| Compound | Case | Method | Remark | Computed band gap [eV] |
|---|---|---|---|---|
| anatase-type TiO2 with Ce occupying 1 of the Ti sites in 16 formula units | C2, fully optimized at zero pressure | DD-PBE0 on r2SCAN+rVV10 geometries | not checked against measurements | 3.46 |